Simulation summary

In1 Mg1 Sr1 (Pnma)
functional: r2SCAN
photon-energy span of the hyperbolic band: 0.00 eV
chroma: 5
CIELAB L*: 81
a* (+ red, − green): 3
colour coordinate b*: 4
smallest principal value of ħω_p: 2.43 eV

Na2ZrCl6 (P21/c)
functional: r2SCAN
remark: without LO-TO splitting
highest optical phonon frequency at Γ: 327 cm-1

ordered TlI0.5Cl0.5 (R-3m)
functional: DD-r2SCANH with spin-orbit coupling
calculated band gap: 2.96 eV

K2CeF6 (P-62m)
functional: r2SCAN
cell volume per atom: 15.2 Å3/atom

Ga2 Mg1 N4 Si1 (I-42m)
functional: r2SCAN
calculated lowest direct bandgap: 3.53 eV

KAuBr3 (C2/m)
functional: r2SCAN+rVV10 with independent particles and HSE06's gap
IPA optical dielectric constant: 7.44
spread in the absorption edge across light polarizations: 0.58 eV

Li1 Ni1 Zn2 (Fm-3m)
functional: r2SCAN
ρ_ph(300 K) along the best-conducting direction (r2SCAN): 5.31 μΩ·cm
resistivity anisotropy ρ_max/ρ_min (r2SCAN): 1
electron-phonon resistivity at 77 K in the Ziman approximation: 0.85 μΩ·cm
temperature coefficient of the phonon-limited resistivity at 300 K in r2SCAN: 0.37 % per K
Drude relaxation time at 300 K (r2SCAN): 15.0 fs
r2SCAN plasma frequency: 7.84 eV

YRh2Zn3 (Pma2)
functional: r2SCAN
E_form: -0.57 eV/atom